monoclinic Ga2InSb3 in Cm was studied in LAK (remark: doubtful: it includes the strain energy of another functional's geometry), where its energy difference ΔE with respect to the Cm arrangement having 44% dissimilar-atom pairs equals 1.250 meV per atom. monoclinic Cd2SSe in Cm (Cm ordering, 56% unlike pairs) was studied in WC, where its energy difference ΔE with respect to the Cm arrangement having 44% dissimilar-atom pairs equals -1.918 meV per atom. SnSi2Ge3 in Cm was studied in r²SCAN (remark: doubtful: it includes the strain energy of another functional's geometry), where its energy difference ΔE with respect to the Cm arrangement having 44% dissimilar-atom pairs equals 4.606 meV per atom. Within PBEsol+D3, GaAl2N3 in Cm (Cm order with 39% unlike pairs) (remark: doubtful: it includes the strain energy of another functional's geometry) is found to have an energy difference ΔE with respect to the Cm arrangement having 44% dissimilar-atom pairs of -1.005 meV per atom. Within MACE-MPA-0+D3(BJ) (machine-learned potential), monoclinic AlGaP2 in Cm (Cm ordering, 56% unlike pairs) is found to have an energy difference ΔE with respect to the Cm arrangement having 44% dissimilar-atom pairs of 0.160 meV per atom. Within PBE, monoclinic GaAlAs2 in Cm (remark: doubtful: it includes the strain energy of another functional's geometry) is found to have an energy difference ΔE with respect to the Cm arrangement having 44% dissimilar-atom pairs of 0.050 meV per atom. Within PBEsol, monoclinic Zn2MgO3 in Cm (Cm ordering, 39% unlike pairs) is found to have an energy difference ΔE with respect to the Cm arrangement having 44% dissimilar-atom pairs of 0.696 meV per atom. monoclinic AlIn2Sb3 in Cm (Cm ordering, 39% unlike pairs) was studied in PBEsol, where its energy difference ΔE with respect to the Cm arrangement having 44% dissimilar-atom pairs equals -2.448 meV per atom.